Mg3Ni6Ga2 [Im-3m] by DFT-r2SCAN → Ni 3d PDOS per atom integrated over occupied states 8.9, occupied Ni 3d band centre relative to EF -1.80 eV, Ga 4s PDOS per atom integrated over occupied states 1.4, occupied Ga 4s band centre relative to EF -7.22 eV, Ga 4p PDOS per atom integrated over occupied states 2.9, occupied Ga 4p band centre relative to EF -3.74 eV
BaIn2As2 [R-3m] by r2SCAN+rVV10 → Ba 5p PDOS per atom integrated over occupied states 6.0, occupied Ba 5p band centre relative to EF -14.11 eV, In 5s PDOS per atom integrated over occupied states 1.1, occupied In 5s band centre relative to EF -6.15 eV, In 5p PDOS per atom integrated over occupied states 1.8, As 4s PDOS per atom integrated over occupied states 1.6